With mBJ, we obtain for Cd2ZnSSe2 (space group Cmc21) a me* of 0.20 m_e.
With PBEsol, we obtain for AgCS3 (space group R-3c) a mean density of states in a window of roughly ±0.2 eV centred on EF of 0.404 states/eV per atom.
With PET-MAD-S 1.6 (machine-learned potential), we obtain for LiGaSTe (space group Cc) a min. optical phonon freq. at Γ (imag. as negative) of 68.15 cm^-1.
With MGGAC, we obtain for K2Li2HfTe4 (space group C2/m) (remark: doubtful) a harmonic mean of the directional hole effective masses of 0.515 m_e.
Calculations on β-BiFeO3 (space group Pnma) (at 2 GPa) with r²SCAN (remark: not the ground state) yield a unit cell dimension a of 5.659 Å, a unit-cell parameter b of 7.790 Å, a lattice constant c of 5.425 Å, a mass density of 8.687 g/cm^3, a mean nearest-neighbor separation of 2.080 Å and a shortest bond length from Fe to its first coordination sphere of 2.027 Å. Experimentally, BiFeO3 (R3c) at ambient pressure has a density of 8.4 g/cm³.
Calculations on LiZrNiIn (space group P4_222) with PBEsol yield a mean density of states in a window of roughly ±0.4 eV centred on EF of 0.662 states/eV per atom, a G_VRH of 40.05 GPa, a Young's modulus (Voigt–Reuss–Hill average) of 104.8 GPa, a highest Γ-point phonon frequency of the simulation cell of 414.3 cm^-1, an energy difference ΔE with respect to the F-43m ordered configuration of 243.4 meV/atom and a Poisson's ratio (Voigt–Reuss–Hill average) of 0.309.
With vdW-DF-cx, we obtain for GaBiTe (space group Pnma) (remark: doubtful: it includes the strain energy of another functional's geometry) a ΔHf of -0.2 eV/atom.
Calculations on Cd4Zn2S3Te3 (space group Cm) (+1% biaxial strain in the (001) plane) with HSE06 yield a d_max from S to its first coordination shell of 2.611 Å and an εzz (z normal to the (001) plane) of -0.773 %.